Calculated properties

When ZnGeN2 (Pmc21) is calculated with PW91, the energy relative to the Pna21 order is 25.30 meV/atom.